Cu₃AgO₂ in #166, temperature: 600, bands: hse06, carriers: holes, doping: 19 by r2SCAN's bands fitted to HSE06's (with spin-orbit coupling) -> band gap of the bands used, in HSE06 with spin-orbit coupling 1.82 eV